BaAlSn (P-6m2) | DFT (PBEsol) | compression modulus 41 GPa
NiAs-type aluminum phosphide, (0001) in-plane biaxial strain of -0.5% | GFN1-xTB (tight binding) | min. optical phonon freq. at Γ (imag. as negative) 154.7 cm⁻¹